NbVN₂ in Pmm2, #25, (001) plane strained biaxially by +1.6%
functional: PBE
atomic volume: 10.1 Å3/atom

MoSTe in R3m, +3% biaxial strain in the (0001) plane
functional: PBE+D3(BJ)
atomic volume: 21.1 Å3/atom